An O atom (of a hydroxyl; neighbours Ga at 1.90 Å (which has 4 O), Zn at 2.07 Å (5 O), In at 2.52 Å (5 O); H at 0.972 Å; 0.97 Å from the defect) at interstitial H (charge -1; as a hydroxyl; nearest metals Ga at 2.5 Å, Zn at 2.5 Å, Ga at 2.9 Å, Zn at 2.9 Å and Zn at 3.2 Å) in low-density amorphous InGaZnO4 (4.75 g/cm³) was studied in HSE06 ΔSCF on r²SCAN geometries (remark: a learned potential made the glass; metals trap two of the electrons, and in HSE06 such forms are almost never as stable as charge +1; includes a lasting rearrangement of the glass; without the cell's charged background, about 0.2 eV higher per unit of positive charge), where its EB(O 1s) − ⟨EB(O 1s, defect-free film)⟩ equals 1.43 eV.